DFT results

| formula | space group | case | method | remark | energy of substitution [eV] |
|---|---|---|---|---|---|
| Au2Cu3Pt2 | P-1 | indium substituting for gold (InAu), 1 of 8 replaced | BEEF-vdW | doubtful: it includes the strain energy of another functional's geometry | -0.49 |
| In3La9O2 | P-3m1 | scandium substituting for indium (ScIn) (site 2 of 2), 1 of 6 replaced | r2SCAN+SOC | doubtful: it includes the strain energy of another functional's geometry | 1.93 |
| Ca3Ga5 | P21/m | germanium substituting for gallium (GeGa) (site 1 of 3), 1 of 20 replaced | N12 | doubtful: it includes the strain energy of another functional's geometry | -0.21 |
| SnTe2 (tin ditelluride) | C2/m | antimony substituting for tellurium (SbTe), 1 of 16 replaced | r2SCAN+rVV10 | doubtful | 0.32 |
| Ca2GaRh4Sn3 | C222 | bismuth substituting for tin (BiSn) (4-fold site), 1 of 9 replaced | PBEsol | - | 0.81 |
| AsLa2O2PPd2 | P4mm | tin substituting for arsenic (SnAs), 1 of 4 replaced | AM05 | doubtful: it includes the strain energy of another functional's geometry | 0.20 |
| Pt2Si3 | P63/mmc | nickel substituting for platinum (NiPt), 1 of 16 replaced | HSE06 | doubtful: it includes the strain energy of another functional's geometry | 0.61 |
| LiSSb | P21/m | oxygen substituting for sulfur (OS), 1 of 8 replaced | HSE06 | - | -0.88 |
| CGaTi2 | R3m | boron substituting for carbon (BC), 1 of 7 replaced | HSE06 | - | 1.45 |
| AgAuIn | P3m1 | lead substituting for indium (PbIn) (site 4 of 4), 1 of 16 replaced | r2SCAN | doubtful | 0.52 |
| minium (lead tetroxide) | - | gold substituting for lead (AuPb) (3-fold site), 1 of 12 replaced | r2SCAN+rVV10 | - | 4.00 |
| Hf3CSb | Cmcm | O substituting for C, 1 in 6 | rMS-RPBEl | doubtful: it includes the strain energy of another functional's geometry | -2.09 |
| La9AlSn2 | P4/mmm | Sb substituting for Sn, 1 in 4 | AM05 | doubtful: it includes the strain energy of another functional's geometry | -0.52 |
| Cu3SbSe4 | P-43m | Bi substituting for Se, 1 in 16 | PBEsol | - | 1.17 |
| La3Zn2 | I4/mmm | hafnium substituting for lanthanum (HfLa) (13-fold site), 1 of 15 replaced | PBEsol | - | 0.70 |
| Au4Ca3Sc | P4/mmm | gallium substituting for gold (GaAu) (14-fold site), 1 of 16 replaced | HSE06 | doubtful | 0.65 |
| stannite Cu2HgSnTe4 | - | tungsten substituting for tin (WSn), 1 of 4 replaced | BLYP | doubtful: it includes the strain energy of another functional's geometry | 2.23 |
| MgScGa6 | P4/mmm | Ge substituting for Ga (site 1 of 2), 1 in 24 | PET-MAD-S 1.6 (machine-learned potential) | - | 0.25 |
| Ni2O7Sc2 | Fd-3m | cobalt substituting for nickel (CoNi), 1 of 8 replaced | N12 | doubtful: it includes the strain energy of another functional's geometry | -0.54 |
| Ba2CoO6Re | Fm-3m | iron substituting for cobalt (FeCo), 1 of 4 replaced | PBEsol | not the ground state; doubtful | -0.55 |
| In2Pt3 | P63/mmc | lutetium substituting for indium (LuIn) (site 1 of 3), 1 of 16 replaced | r2SCAN+SOC | - | -1.73 |
| Pb5SSe2Te2 | Fmm2 | antimony substituting for tellurium (SbTe) (site 1 of 2), 1 of 6 replaced | LDA | - | 0.98 |
| alpha-RbN3 | I4/mcm | Na substituting for Rb, 1 in 8 | PBEsol | doubtful: the cell isn't fully relaxed | 0.60 |
| RhTeBr | P3m1 | Pd substituting for Rh, 1 in 9 | BEEF-vdW | - | 0.60 |
| Fe4MnNi2Pt3 | C2/m | copper substituting for nickel (CuNi), 1 of 6 replaced | PBEsol | - | 0.28 |
| BGaNP | Pmc21 | germanium substituting for boron (GeB), 1 of 8 replaced | HSE06 | doubtful: it includes the strain energy of another functional's geometry | 2.26 |
| Ta2WMoSe8 | P1 | Sb substituting for Se (site 7 of 8), 1 in 16 | r2SCAN+rVV10 | - | 2.26 |
| wurtz-stannite Ag2CdS4Si | - | zinc substituting for cadmium (ZnCd), 1 of 4 replaced | PBEsol | - | -0.20 |
| GeO2 (germanium oxide) | Pnma | gallium substituting for germanium (GaGe), 1 of 8 replaced | r2SCAN | - | 1.84 |
| Si3Y4Zr | P-31m | hafnium substituting for zirconium (HfZr), 1 of 4 replaced | r2SCAN | - | 0.21 |
| Ca3N | P63/mcm | oxygen substituting for nitrogen (ON), 1 of 6 replaced | PBEsol | - | -3.25 |
| Mo3Se4Te4W | Pmm2 | iron substituting for molybdenum (FeMo) (site 3 of 3), 1 of 6 replaced | r2SCAN+rVV10 | - | 2.19 |